Within HSE, AlSiTe (R-3m, No. 166) is found to have a calculated least direct gap of 1.98 eV.
Within r2SCAN+U+rVV10, CoSb(PO4)2 (P-1, No. 2) is found to have a shear modulus of 38 GPa and a Young's modulus of 96 GPa.
Within r2SCAN+U, Li2CoO2 (P-3m1, No. 164) is found to have a shear modulus of 64 GPa and a Young's modulus of 164 GPa.
Li2SnSe3 (Cc, No. 9) was studied in r2SCANh, where its calculated band gap equals 2.26 eV.